First-principles data

| Compound | Case | Theory | Remark | Result |
|---|---|---|---|---|
| adsorbate-free zinc-blende ZnS(110) surface | etch step *ZnF + HF(g) → *ZnF-F + H (on 1 S) (HF splitting its H-F bond; once the site has reacted with 1 HF), 1.22 nm² supercell | r²SCAN+rVV10 | not checked against measurements; a barrierless path may exist; a higher saddle may lie on the way; the saddle covers only a later part of the step | activation energy E_a, referenced to the adsorbed state 1.20 eV; transition-state energy vs. reactants at infinite separation -0.12 eV; max_(i<j) (E_j − E_i) along the reaction path 1.20 eV |
| bare Al(111) | reaction Cl* + SiH3* → SiH3Cl (ligand's removal by a reducing agent's fragment; following SiH3Cl → SiH3* + Cl*; the grafted Si is bonded to one Al of the surface), 1.10 nm² cell | rev-vdW-DF2//r²SCAN+rVV10 | not checked against measurements; its electronic state is in doubt | reaction barrier 1.11 eV; reverse reaction barrier relative to the adsorbed product state 0.63 eV |
| α-cristobalite SiO₂(101), θ(F) = 4.9 nm⁻² | ligand transfer F* + Al(CH3)2(OCH3) → OCH3* + AlF(CH3)2, which hands OCH3 to a top Si atom (originally bonded to 3 O and 1 F), 1.63 nm² supercell | ωB97M-V//r²SCAN+rVV10 | r2SCAN+rVV10 missed its lab check on barriers; no saddle was found | activation energy E_a, referenced to the adsorbed state 0.90 eV; E_a,overall (largest rise from any state to a later one, incl. desorption) 0.90 eV |
| Ru(0001) with 4.0 I per nm² on its terrace | etch step *RuI + *I → RuI2(g) (the Ru is an adatom, and takes I from the terrace), 1.01 nm² cell | r²SCAN+rVV10 | not checked against measurements | activation energy E_a 0.27 eV; activation energy of the reverse reaction, measured from the adsorbed products 0.07 eV |